Computed values

We ran LDA on the (110) surface of MgTaRu2 (Fm-3m) (8.8 Å film) and found that its DOS near EF (about ±0.2 eV) is 0.863 states/eV per atom.
When a (1 1 0)-oriented surface of LaYInGa (P4mm) (5.2 Å thick film) is calculated with r2SCAN, the DOS near EF (about ±0.2 eV) is 0.828 states/eV per atom.
When a neutral Ge vacancy in Pd5InGe (P4/mmm) (supercell size: 28 atoms) is calculated with optB88-vdW, the DOS near EF (about ±0.4 eV) is 0.530 states/eV per atom.
We ran r2SCAN on Mn at the Sn position (next to 3 Ge and 1 Sn) in ordered Sn0.4Ge0.6 (Cm) (1 in every 12 substituted) and found that its DOS near EF (about ±0.4 eV) is 0.176 states/eV per atom, its spin polarization around the Fermi energy is 29.19 %, its total magnetization of the cell is 3.813 μB and its largest atomic spin magnetic moment is 3.984 μB.
When a (1 0 0)-oriented surface of Rh3BSn (P4/mbm) (11.4 Å thick film) is calculated with SevenNet-0 (machine-learned potential), the surface energy is 1.49 J/m².
When a (0 1 0)-oriented surface of ZnGePAs (Cc) (15.7 Å thick film) is calculated with PET-MAD-S 1.6 (machine-learned potential), the surface energy is 0.78 J/m².
When the (100) surface of Pt2ZnGa2 (P4/mbm) (10.4 Å film) is calculated with vdW-DF-C09, the workfunction is 4.78 eV.
When a film, in (010) orientation, of CaY2Te3 (roughly 9 angstroms thick) is calculated with HSE06, the calculated band gap Eg is 0.00 eV.
We ran r2SCAN on a (1 1 0)-oriented surface of MgHfPtZn (F-43m) (6.8 Å thick film) and found that its workfunction is 4.11 eV.
When a (1 0 0)-oriented surface of La4Sn2O (I4/mmm) (7.2 Å thick film) is calculated with LDA, the DOS near EF (about ±0.2 eV) is 1.290 states/eV per atom.
When a neutral Co vacancy in TiCoAgAl (P4mm) (supercell size: 32 atoms) is calculated with r2SCAN (remark: doubtful), the average nearest-neighbor outward relaxation at the defect site is -0.028 Å and the greatest distance moved by any host atom is 0.135 Å.
We ran LDA on a (0 0 1)-oriented surface of K2IrBr6 (C2/m) (17.8 Å thick film) and found that its total magnetic moment per atom is 0.04 μB per atom.
We ran r²SCAN+D3(BJ) on a (1 0 0)-oriented surface of CaAg2Zn2 (I4/mmm) (6.3 Å thick film) (remark: doubtful: it includes the strain energy of another functional's geometry) and found that its surface energy is 1.11 J/m².
We ran r2SCAN on Cd at the Ag position (site 1 of 3) in Ag6Cu (I4/mmm) (1 in every 30 substituted) and found that its substitution energy E_sub is -0.19 eV.
When Zr at the Ta position in AgTaO3 (R-3c) (1 in every 8 substituted) is calculated with DD-PBE0, the calculated energy gap between occupied and unoccupied states is 0.000 eV and the largest atomic spin magnetic moment is 0.063 μB.
We ran r²SCAN+rVV10 on a (1 0 0)-oriented surface of Ba4PBiO (I4mm) (5.1 Å thick film) (remark: doubtful: it includes the strain energy of another functional's geometry) and found that its surface energy is 0.49 J/m².